Calculations on a neutral Mg self-interstitial (Mg_{i}) in fcc Mg (27-atom cell) with DFT (PBE) yield a mean density of states in a window of roughly ±0.4 eV centred on EF of 0.413 states/eV per atom.

With DFT (PBE), we obtain for a (11-20)-oriented MgHg2S2Se surface in P3m1 (6.4 Å film) a VBM depth below vacuum of 5.75 eV.

With DFT (PBEsol), we obtain for a neutral Li vacancy in LiCl in Immm (under -2% of biaxial strain in the (110) plane, 32-atom cell, Li-rich) a formation enthalpy of 4.78 eV.

With r2SCAN meta-GGA, we obtain for an isolated sheet of SnPtS4 in P2/m (2 layers) a CBM depth below vacuum of 4.95 eV.

Calculations on a (010)-oriented ordered Zr1.5Ti0.5N surface in Amm2 (7.7 Å film) with MACE-MPA-0 (machine-learned potential) yield a surface energy σ of 1.99 J m⁻².

With PET-OMat-S (machine-learned potential), we obtain for TaTiSi2 in Pmc21 a V/N of 15.1 Å3/atom.

Calculations on a (11-20)-oriented Si2CGe surface in P3m1 (5.2 Å film) with DFT (PBE) yield a mean density of states in a window of roughly ±0.2 eV centred on EF of 0.460 states/eV per atom.

With HSE06 hybrid DFT, we obtain for GeSb2Te4 in R3m a calculated electronic band gap of 0.38 eV.

Calculations on a vanadium substitutional on Ta in Ta2NbGe6 in C222 (1 in 8) with r2SCAN meta-GGA yield a ΔE_sub of 0.33 eV.

Calculations on an isolated sheet of WSSe in P-3m1 (2 layers) with PBE+D3(BJ) yield a cleavage energy of 0.62 J m⁻².

With vdW-DF2, we obtain for VTiCN in R3m a mean density of states in a window of roughly ±0.2 eV centred on EF of 0.410 states/eV per atom and a Fermi-surface average of vF of 4.334 10⁵ m/s.

With DFT (PBEsol), we obtain for Co3Al8 in C2/m a mean density of states in a window of roughly ±0.4 eV centred on EF of 0.412 states/eV per atom.